First-principles data

We ran r²SCAN on F2 Na3 Sb1 (space group P-3m1) and found that its energy of formation is -2.04 eV/atom. We ran GGA-PBEsol on Sc2GaO3(BO3) (space group C2/m) and found that its energy of formation is -2.92 eV/atom. When Ca1 F3 Li1 (space group Pm-3m) is calculated with GGA-PBEsol, the energy of formation is -3.38 eV/atom. We ran r²SCAN on H4 La1 Sr1 (space group P4/mmm) and found that its energy of formation is -0.67 eV/atom.